Simulation summary

r²SCAN+rVV10 shifted to the HSE06 gap run on yellow thallous iodide finished: refractive index n (λ → ∞) = 2.55, ion-clamped dielectric constant = 6.50, real part of the complex refractive index at 589 nm = 2.79, birefringence Δn at long wavelengths = 0.099, Δn at 589 nm = 0.147, direct absorption edge (α = 1 μm⁻¹) = 2.71 eV; vs measured: refractive index = 2.78 (at 589 nm, 298 K), electronic permittivity = 7.7 (square of refractive index, labelled sodium D line)
r²SCAN+rVV10 shifted to the HSE06 gap run on orthorhombic Br5LiPbRb2 (Cmc21) finished: refractive index n (λ → ∞) = 1.86, ion-clamped dielectric constant = 3.47, real part of the complex refractive index at 589 nm = 1.92, birefringence Δn at long wavelengths = 0.045, Δn at 589 nm = 0.053, Abbe's number = 21